First-principles data

crystal  space group  system  functional  remark  result  expt.
orthorhombic Sr2PdZn3Ga4  C222, #21  -  PBEsol  -  lattice parameter along the a axis 6.169 Å; lattice constant b 6.190 Å; c-axis lattice parameter 10.34 Å  -
tetragonal SrTiO3  I4/mcm  F substituting for O (6-fold site), 16.7% F  r2SCAN  -  lattice parameter along the a axis 5.545 Å; c-axis lattice parameter 8.009 Å; doped-site bond distance d_avg, averaged over the 2 nearest neighbours 2.125 Å; volume change per atom 2.832 %  -
orthorhombic MgCd2Zn3Te6  Pmm2, #25  -  r2SCAN  -  lattice parameter along the a axis 4.452 Å; lattice constant b 4.455 Å; c-axis lattice parameter 19.10 Å  -
trigonal Hf2Zr2TaSe10  P-3m1, #164  -  r2SCAN+D3(BJ)  -  lattice parameter along the a axis 3.715 Å; c-axis lattice parameter 30.96 Å  -
4Hb-tantalum disulphide  P63/mmc, #194  -  r2SCAN+D3(BJ)  -  lattice parameter along the a axis 3.342 Å; c-axis lattice parameter 23.76 Å; density 7.085 g/cm^3; avg. NN distance r_NN 2.464 Å; average interlayer spacing 5.940 Å  a = 3.332, c = 23.62 Å (4Hb); TaS2 (hexagonal): density 6.86 g/cm³ (298 K)
tetragonal Ca2ZnN2  I4/mmm, #139  -  r2SCAN  -  lattice parameter along the a axis 3.578 Å; c-axis lattice parameter 12.56 Å; density 3.586 g/cm^3; avg. NN distance r_NN 2.059 Å; shortest interatomic distance 1.828 Å  a = 3.583, c = 12.658 Å
D022 niobium trialuminide  -  scandium dopant on a niobium site, doped with 11.1% scandium  r2SCAN  -  lattice parameter along the a axis 3.845 Å; c-axis lattice parameter 8.624 Å; doped-site bond distance d_avg, averaged over the 12 nearest neighbours 2.852 Å; volume change per atom 1.085 %  -
hexagonal Mg6MnGa2  P-62m, #189  -  r2SCAN  not the ground state  lattice parameter along the a axis 8.081 Å; c-axis lattice parameter 3.138 Å; density 3.183 g/cm^3; avg. NN distance r_NN 2.894 Å; shortest interatomic distance 2.856 Å  -
tetragonal Cs4CaF5  I4/m, #87  -  r2SCAN  -  lattice parameter along the a axis 11.31 Å; c-axis lattice parameter 4.504 Å; density 3.845 g/cm^3; avg. NN distance r_NN 2.580 Å; shortest interatomic distance 2.252 Å  -
cubic Cu3AsS4  P-43m, #215  -  r2SCAN  -  lattice parameter along the a axis 5.258 Å; density 4.499 g/cm^3; avg. NN distance r_NN 2.274 Å; average distance between As and its 4 nearest neighbours 2.295 Å  Cu3AsS4 (enargite, Pmn21): density 4.4 g/cm³ (specific gravity)
monoclinic ordered Hf0.75Zr0.25O2  C2/m, #12  germanium dopant on a hafnium site (site 1 of 2), 1 of 12 replaced  HSE06  -  lattice parameter along the a axis 9.627 Å; lattice constant b 6.422 Å; c-axis lattice parameter 4.816 Å; doped-site bond distance d_avg, averaged over the 6 nearest neighbours 1.937 Å; volume change per atom -1.730 %  -
tetragonal NiAg8  I4/mmm, #139  -  r2SCAN  -  lattice parameter along the a axis 8.604 Å; c-axis lattice parameter 4.011 Å  -
Ti4AuN3  P63/mmc  Cl substituting for N (site 1 of 2), 16.7% Cl  r2SCAN  -  lattice parameter along the a axis 3.031 Å; c-axis lattice parameter 24.57 Å; doped-site bond distance d_avg, averaged over the 6 nearest neighbours 2.682 Å; volume change per atom 7.333 %  -
hexagonal HfZr2  P-62m, #189  tantalum dopant on a zirconium site (next to 6 Hf and 6 Zr), doped with 3.12% tantalum  r2SCAN  -  lattice parameter along the a axis 5.581 Å; c-axis lattice parameter 5.113 Å; doped-site bond distance d_avg, averaged over the 12 nearest neighbours 3.151 Å; volume change per atom -0.563 %  -
hexagonal ordered WSe1.5Te0.5  P-6m2, #187  -  r2SCAN+rVV10  -  lattice parameter along the a axis 3.354 Å; c-axis lattice parameter 26.86 Å  -
tetragonal FeCoPd2  I4/mmm, #139  -  r2SCAN  -  lattice parameter along the a axis 3.792 Å; c-axis lattice parameter 7.471 Å  -
triclinic Ga7HgP4As4  P1, #1  two dopants in close proximity  r2SCAN  -  lattice parameter along the a axis 9.599 Å; lattice constant b 9.597 Å; c-axis lattice parameter 9.593 Å; d_min(Hg–Hg) 3.109 Å  -
Pt2Si  P-62m  Al substituting for Pt (11-fold site), 5.56% Al  PBEsol  -  lattice parameter along the a axis 6.565 Å; c-axis lattice parameter 3.484 Å; doped-site bond distance d_avg, averaged over the 11 nearest neighbours 2.756 Å; volume change per atom 0.393 %  -
chalcopyrite copper aluminium ditelluride  -  -  r2SCAN  -  lattice parameter along the a axis 6.044 Å; c-axis lattice parameter 11.99 Å  a = 5.967, c = 11.8 Å (chalcopyrite)
tetragonal Ba3SiO5 (tribarium silicate)  I4/mcm, #140  titanium dopant on a barium site (8-fold site), 1 of 12 replaced  r2SCAN  -  lattice parameter along the a axis 7.205 Å; c-axis lattice parameter 11.45 Å; doped-site bond distance d_avg, averaged over the 8 nearest neighbours 2.709 Å; volume change per atom -1.039 %  -
ilmenite-type ZnGeO3  R-3  Ag substituting for Ge, 1 in 8  r2SCAN  -  lattice parameter along the a axis 5.007 Å; c-axis lattice parameter 13.86 Å; doped-site bond distance d_avg, averaged over the 6 nearest neighbours 2.073 Å; volume change per atom 1.695 %  -
cubic RbKHgTe  F-43m, #216  barium dopant on a potassium site, 1 of 8 replaced  r2SCAN  -  lattice parameter along the a axis 8.497 Å; doped-site bond distance d_avg, averaged over the 8 nearest neighbours 3.616 Å; volume change per atom 1.064 %  -
orthorhombic Si2CN4  Aea2, #41  ruthenium dopant on a silicon site, 1 of 8 replaced  HSE06  -  lattice parameter along the a axis 7.236 Å; lattice constant b 5.550 Å; c-axis lattice parameter 4.896 Å; doped-site bond distance d_avg, averaged over the 4 nearest neighbours 1.925 Å; volume change per atom -0.251 %  -
AlB2-type zirconium boride  -  sulfur dopant on a boron site, 1 of 16 replaced  r2SCAN  -  lattice parameter along the a axis 3.197 Å; c-axis lattice parameter 3.580 Å; doped-site bond distance d_avg, averaged over the 3 nearest neighbours 2.017 Å; volume change per atom 2.652 %  -